## SbSiSe3 (space group R-3, #148)
r²SCAN+rVV10 results
crystal density: 4.86 g cm⁻³
energy relative to competing phases: 24 meV atom⁻¹
cohesion energy: 3.52 eV per atom

## cubic CsTaO3
DFT-r2SCAN results
crystal density: 8.65 g cm⁻³
cohesion energy: 6.02 eV per atom

## LiNbS2 (space group R3m)
DFT-r2SCAN results
crystal density: 4.28 g cm⁻³
energy relative to competing phases: 27 meV atom⁻¹
cohesion energy: 4.96 eV per atom

## BaSrMgTeO6 (space group F-43m, #216)
DFT-r2SCAN results
crystal density: 6.05 g cm⁻³
energy relative to competing phases: 7 meV atom⁻¹
cohesion energy: 5.01 eV per atom

## Ba2PtTiO6 (space group Fm-3m, #225)
DFT-r2SCAN results
crystal density: 7.91 g cm⁻³
energy relative to competing phases: 19 meV atom⁻¹
cohesion energy: 5.71 eV per atom

## MgRh6BeP3 (space group P-6m2, #187)
DFT-r2SCAN results
crystal density: 8.41 g cm⁻³
energy relative to competing phases: 74 meV atom⁻¹
cohesion energy: 5.13 eV per atom
density of states at the Fermi level: 0.39 per eV per atom

## TiTa2C2 (space group R-3m, #166)
DFT-r2SCAN results
crystal density: 11.65 g cm⁻³
energy relative to competing phases: -24 meV atom⁻¹
cohesion energy: 8.02 eV per atom
density of states at the Fermi level: 0.19 per eV per atom

## Rb2PbF4 (space group Pnma, #62)
DFT-r2SCAN results
crystal density: 5.12 g cm⁻³
energy relative to competing phases: 54 meV atom⁻¹
cohesion energy: 3.82 eV per atom

## LiF2 (space group C2/m, #12)
r²SCAN+rVV10 results
crystal density: 2.29 g cm⁻³
energy relative to competing phases: 58 meV atom⁻¹
cohesion energy: 3.24 eV per atom

## Nb4C3S (space group P3m1, #156)
DFT-r2SCAN results
crystal density: 7.37 g cm⁻³
cohesion energy: 7.22 eV per atom
density of states at the Fermi level: 0.379 per eV per atom

## RbHgBr3 (space group R-3c, #167)
r²SCAN+rVV10 results
crystal density: 5.31 g cm⁻³
energy relative to competing phases: 40 meV atom⁻¹
cohesion energy: 2.32 eV per atom

## EuCl2 (space group Fm-3m, #225)
r²SCAN+rVV10 results
crystal density: 4.52 g cm⁻³
energy relative to competing phases: 24 meV atom⁻¹
cohesion energy: 4.49 eV per atom
observed: EuCl2 (PbCl2 type, Pnma): density 4.9 g/cm³ (298 K, X-ray diffraction)